r²SCAN gives hexagonal K₂NiP (space group P6̄m2) a volumetric mass density of 2.47 g/cm3, a cohesive energy of the solid of 2.79 eV atom⁻¹ and a density of states at the Fermi level of 0.32 per eV per atom. r2SCAN+rVV10 gives NbS2Cl2 (space group P-1) a volumetric mass density of 3.44 g/cm3, an energy relative to the most stable decomposition products of -56 meV/atom and a cohesive energy of the solid of 4.39 eV atom⁻¹. As measured, NbS2Cl2 (monoclinic, C2/m) has a density of 3.45 g/cm³ (X-ray density). r²SCAN gives tetragonal CoRh₂Zn (space group I4̄m2) a volumetric mass density of 10.39 g/cm3, an energy relative to the most stable decomposition products of 134 meV/atom, a cohesive energy of the solid of 4.36 eV atom⁻¹ and a density of states at the Fermi level of 0.74 per eV per atom. r²SCAN predicts that Pt5AlP (space group P4/mmm) has a volumetric mass density of 16.40 g/cm3, an energy relative to the most stable decomposition products of -31 meV/atom, a cohesive energy of the solid of 5.72 eV atom⁻¹ and a density of states at the Fermi level of 0.12 per eV per atom. r2SCAN+rVV10 predicts that monoclinic BiPb₂Te₄Tl (space group C2/m) has a volumetric mass density of 8.00 g/cm3, an energy relative to the most stable decomposition products of 19 meV/atom and a cohesive energy of the solid of 3.04 eV atom⁻¹. r²SCAN predicts that tetragonal Li₃O₄Ta (space group I4/mmm) has a volumetric mass density of 6.20 g/cm3 and a cohesive energy of the solid of 5.66 eV atom⁻¹. r2SCAN+rVV10 gives hexagonal BeClN₃ (space group P6̄) a volumetric mass density of 1.85 g/cm3, an energy relative to the most stable decomposition products of 305 meV/atom and a cohesive energy of the solid of 4.36 eV atom⁻¹. r²SCAN gives hexagonal ThZn₂ (space group P6/mmm) a volumetric mass density of 9.37 g/cm3, an energy relative to the most stable decomposition products of 22 meV/atom, a cohesive energy of the solid of 3.26 eV atom⁻¹ and a density of states at the Fermi level of 1.08 per eV per atom. r2SCAN+rVV10 gives Ca3SnN (space group Pm-3m) a volumetric mass density of 3.64 g/cm3, an energy relative to the most stable decomposition products of -3 meV/atom, a cohesive energy of the solid of 3.97 eV atom⁻¹ and a density of states at the Fermi level of 0.60 per eV per atom. r²SCAN predicts that Heusler Cu2HfAl (space group Fm-3m) has a volumetric mass density of 9.45 g/cm3 and a density of states at the Fermi level of 0.29 per eV per atom. r²SCAN gives tetragonal BaMn₂P₂ (space group I4/mmm) a volumetric mass density of 4.82 g/cm3, an energy relative to the most stable decomposition products of -225 meV/atom and a cohesive energy of the solid of 4.10 eV atom⁻¹. r2SCAN+rVV10 predicts that MoO3·2H2O (space group P21) has a volumetric mass density of 3.20 g/cm3, an energy relative to the most stable decomposition products of 10 meV/atom and a cohesive energy of the solid of 4.43 eV atom⁻¹. In the lab, H2MoO4(H2O)1 (P21/c) shows a density of 3.124 g/cm³ (given as specific gravity).